Compound & Space group & Case & Method & Relative weight of the Wigner coherence term in κ_lat at 300 K (BTE with an ML interatomic potential) [%] & Relative weight of the four-phonon channel in the scattering of phonons that carry heat, from MLIP-based Boltzmann transport at 300 K [%] & Phonon mean-free-path at a normalised accumulated thermal conductivity of 0.5 at 300 K (Peierls–Boltzmann equation, ML interatomic potential) [nm] & κph(300 K) along a from Boltzmann transport with a machine-learned force field [W/(m·K)] & Lattice thermal conductivity along the b axis at 300 K from the Boltzmann transport equation with a machine-learning potential [W/(m·K)] & Lattice thermal conductivity along the c axis at 300 K (BTE, MLIP) [W/(m·K)] \\
\hline
Be2Ge3O8 & P2/m & temperature: 300 & Boltzmann equation in PET-MAD, on a structure that the potential relaxed and DFT didn't & 2.00 & 3.0 & 85.4 & 21.82 & 42.08 & 17.18 \\
magnesium tin nitride & I-42d & temperature: 300 & Boltzmann equation in PET-MAD, on a structure that the potential relaxed and DFT didn't & 0.37 & 2.5 & 250.6 & 47.09 & 47.09 & 53.17 \\